Computed values

| Crystal | Space group | Case | Functional | Remark | Maximum zone-center phonon frequency (no LO-TO splitting) [1/cm] |
|---|---|---|---|---|---|
| Ge3Si5 | Amm2 | -0.8% uniaxial strain along [010] | r2SCAN | without LO-TO splitting | 485 |